Computed values

r2SCAN+rVV10 predicts that the reaction InMe2* → InMe* + Me* (further dissociation; following InMe3 → InMe2* + Me*; the grafted In is bonded to two O of the surface) on bare (10-10)-oriented wurtzite ZnO substrate (slab model with a 1.34 nm² lateral cell) has a d(C–Zn) at the TS (bond formed) of 1.97 angstrom, a TS bond length of the In–C bond that is cleaved of 3.68 angstrom and a lower bound on the TS imaginary frequency of 30 cm-1.